Calculated properties

| Formula | Case | Theory | Remark | Result |
|---|---|---|---|---|
| wurtzite AlN alloyed with Mg and Sn at 4.17% and 4.17% of the cation sites, respectively | unstressed, disorder represented by a single Al44Mg2Sn2N48 quasirandom cell | DFT-LDA | - | static permittivity perpendicular to c (at fixed strain) 8.26; static permittivity along c (at fixed strain) 9.81 |
| amorphous SiO2 with 4.1 OH per nm² | band of the bend of OH bonded to Si (mixed with the Si-O stretch of OH bonded to Si; the 3rd highest in wavenumber of 3 such; 2 modes per cell) at the reacting site after the step O-H* + SiMe3Cl → O-SiMe3* + HCl, 1.5 nm² cell | r²SCAN+rVV10 | one small patch, and a learned potential made the glass; the product may have lower forms | share of the named motion in the band 39 % |